Formula, Symmetry, Case, Theory, Result
Co4Fe3, Cm, -, r2SCAN + SOC, magnetic anisotropy constant 0.083 MJ/m³; magnetic anisotropy energy 0.0058 meV per magnetic atom
CsIr2As2, I4/mmm, -, r2SCAN meta-GGA, field gradient Vzz (Ir) 11.4 ×10²¹ V/m²; field gradient's asymmetry (Ir) 0.00
AuCuPt, Cmcm, 197Au Mössbauer spectrum, r2SCAN meta-GGA, quadrupole splitting (Au) 0.91 mm/s; field gradient Vzz (Au) 8.00 ×10²¹ V/m²; field gradient's asymmetry (Au) 0.66
Hf2IrNi5, Pbam, 193Ir Mössbauer spectrum, r2SCAN meta-GGA, quadrupole splitting (Ir) -2.36 mm/s; field gradient Vzz (Ir) -15.1 ×10²¹ V/m²; field gradient's asymmetry (Ir) 0.27
F8HgLiPd2, C2/m, -, r2SCAN shifted to the HSE06 gap, refractive index at long wavelengths 2.88
SrIrAlSi2, I-4m2, -, r2SCAN meta-GGA, quadrupole coupling size (Ir) 98.2 MHz; highest NQR line (Ir) 49.1 MHz
La6N4Te, Cmcm, -, r2SCAN meta-GGA, field gradient's asymmetry (Te) 0.14
BiTe3Y, R3m, -, r2SCAN+rVV10, rms displacement along one axis at 298 K (Y) 0.099 Å; rms displacement along one axis at 298 K (Bi) 0.116 Å; rms displacement along one axis at 298 K (Te) 0.104 Å
F5IrNa, C2/c, -, r2SCAN meta-GGA, "sizes of spin moments (with spin-orbit coupling, Ir) 0.35 μB; net spin moment (with spin-orbit coupling) 0.22 μB per formula unit"
Mg14MnNiO16, Pmmm, -, r2SCAN meta-GGA, slowest magnon speed 0.91 km/s
Cu2CdGeSeS3, Cm, -, r2SCAN meta-GGA, "rms displacement at 298 K (Ge, a) 0.089 Å; rms displacement at 298 K (Ge, b) 0.091 Å; rms displacement at 298 K (Ge, c) 0.087 Å; rms displacement at 298 K (Se, a) 0.096 Å; rms displacement at 298 K (Se, b) 0.104 Å; rms displacement at 298 K (Se, c) 0.106 Å"
Ir2Si3Zr3, Cmcm, -, r2SCAN meta-GGA, field gradient Vzz (Ir) -6.44 ×10²¹ V/m²; field gradient's asymmetry (Ir) 0.97; quadrupole coupling size (Ir) 127 MHz; highest NQR line (Ir) 72.9 MHz